Simulation summary

DFT-HSE06 gives substitutional C on the O site plus added F near the a-SiO₂/a-InGaZnO₄ heterointerface (interface model 2) (6.6 Å into the amorphous InGaZnO4 from interface 1) (remark: one site in one model; shallow levels aren't counted; includes a wider rearrangement of the stack) a most stable charge state over the full EF range of the a-InGaZnO₄ bandgap of 3 e.